Calculated properties

Q: What does GGA-PBE give for the (110) surface of VTaC2 [P4/mmm] (6.5 Å film)?
A: The density of states within about 0.2 eV of the Fermi energy is 0.675 states/eV per atom.